Simulation summary

[DFT-r2SCAN] Lu(CH3ON)2(HCO2)3 in C2, monoclinic: effective e_33 along the optimum direction = 0.25 C/m2, maximum longitudinal piezoelectric strain constant = 6.2 pC/N, largest shear piezoelectric modulus d = 9.4 pC/N, hydrostatic piezoelectric strain coefficient (magnitude) = 4.5 pC/N, maximum longitudinal g coefficient = 126 mV m/N, max. thickness-shear k² = 2.2 %